Simulation summary

[DFT-PBEsol] Ni₃Mg₄ in C2/m: cell length a = 9.852 Å, length of lattice vector b = 4.209 Å, unit-cell edge length c = 5.884 Å, crystallographic density D_x = 4.091 g cm⁻³, average nearest-neighbor distance = 2.460 Å, conventional unit-cell parameter β = 114.6 deg
[PBE+D3(BJ)+SOC] PbCd in P6̄m2: D(E) averaged from about 0.2 eV below to about 0.2 eV above E_F = 0.452 states/eV per atom